IrRu (space group Pmma) by r²SCAN -> density of states within about 0.2 eV of the Fermi energy 0.895 states/eV per atom, avg. Fermi velocity vF 5.069 10⁵ m/s
AlIn2NiO6 (space group R3) by r2SCAN-L -> density of states within about 0.2 eV of the Fermi energy 0.391 states/eV per atom, electron spin polarization in an energy window around EF 100 %, largest local magnetic moment (spin contribution) 0.907 μ_B
Cu6Si (space group R-3m) by MN15-L -> density of states within about 0.2 eV of the Fermi energy 0.268 states/eV per atom
AgCu (space group P4/mmm) by GGA-PBEsol -> density of states within about 0.2 eV of the Fermi energy 0.284 states/eV per atom
Bi3PtNi (space group P21/m), -1.5% uniaxial strain along [001] by LDA -> density of states within about 0.2 eV of the Fermi energy 0.536 states/eV per atom
Ga2AuTa (space group P4/mmm) by r²SCAN -> density of states within about 0.2 eV of the Fermi energy 0.295 states/eV per atom, avg. Fermi velocity vF 5.988 10⁵ m/s, Hill shear modulus 46.38 GPa, aggregate Young's modulus Y (VRH) 126.8 GPa, c11 207.8 GPa, c12 160.2 GPa
Co4Sc5Si (space group P4/mmm) by r²SCAN -> density of states within about 0.2 eV of the Fermi energy 0.313 states/eV per atom, Hill shear modulus 61.38 GPa, aggregate Young's modulus Y (VRH) 152.4 GPa, c11 176.4 GPa, c12 55.34 GPa, c13 62.41 GPa
Zr4PSe5 (space group C2/m) by BEEF-vdW -> density of states within about 0.2 eV of the Fermi energy 0.349 states/eV per atom
Sc5Sb4O (space group Immm) by GGA-PBEsol (remark: doubtful: it relaxed to a cell whose proportions differ from the given one's by over 8%) -> density of states within about 0.2 eV of the Fermi energy 0.504 states/eV per atom
GeSe (space group P63/mmc), +2.4% biaxial strain in the (10-10) plane, other dimensions held by r²SCAN -> density of states within about 0.2 eV of the Fermi energy 0.125 states/eV per atom, strain-induced change in total energy 11.22 meV per atom, mean in-plane stress σ∥ (positive = tensile) 3.144 GPa
NiCo3Ti2SiGe3 (space group P1), +2% uniaxial strain along [100], other dimensions held by r2SCAN+SOC -> density of states within about 0.2 eV of the Fermi energy 0.728 states/eV per atom
CoV3 (space group Pm-3n), -2% biaxial strain in the (110) plane by GGA-PBEsol -> density of states within about 0.2 eV of the Fermi energy 0.776 states/eV per atom, strain-induced change in total energy 13.07 meV per atom, mean in-plane stress σ∥ (positive = tensile) -8.875 GPa
TiSi2-type TiGe2, -0.5% biaxial strain in the (010) plane by LDA -> density of states within about 0.2 eV of the Fermi energy 0.363 states/eV per atom
Pb2In2KCs (space group P4mm) by HSE (remark: doubtful: the k-mesh, or the interpolation on it, may be too coarse) -> density of states within about 0.2 eV of the Fermi energy 0.104 states/eV per atom
AlErSi2 (space group P-3m1) by HSE -> density of states within about 0.2 eV of the Fermi energy 0.265 states/eV per atom, electron spin polarization in an energy window around EF -4.90 %, largest local magnetic moment (spin contribution) 3.022 μ_B
Nb2PdTe6 (space group C2/m) by vdW-DF-cx -> density of states within about 0.2 eV of the Fermi energy 0.298 states/eV per atom